Crystal & Case & Method & Remark & Initial-state oxygen 1s core-electron binding energy minus its mean value in the film without defects [eV] & Initial-state chemical shift of the O 1s XPS binding energy from the same atom's defect-free value [eV] \\
\hline
amorphous InGaZnO4 cooled from the melt at 270 K/ps & O atom (bonded to 2 Ga; 2.50 Å from the defect) at interstitial H (charge -1; as H on metal; nearest metals In at 1.8 Å, In at 2.8 Å, Zn at 3.1 Å, Ga at 3.1 Å and Zn at 3.3 Å) & r²SCAN & not checked against measurements; a learned potential made the glass; usually not the lowest form at this charge; without the cell's charged background, about 0.2 eV higher per unit of positive charge; with the core hole its sign may differ & -0.44 & -0.16 \\